Formula  Case  Method  Remark  ΔE_centroid(O K-edge), defect minus pristine at the same atom, mean of 5 sites bonded to 1 In, 1 Ga and 2 Zn [eV]  Average shift in the center of gravity of the O K-edge absorption relative to the same atom without the defect (5 sites with 1 In and 3 Zn nearest neighbors) [eV]
amorphous indium gallium zinc oxide with an atomic ratio of In:Ga:Zn = 5:1:6  O atom (of those within 4 Å) whose 1s level changes most at an O vacancy (charge +2)  LAK with a full core hole on r2SCAN geometries  such values missed their lab check; a learned potential made the glass; some sites aren't minima in HSE06; some sites include a lasting rearrangement of the glass  -0.11  -0.17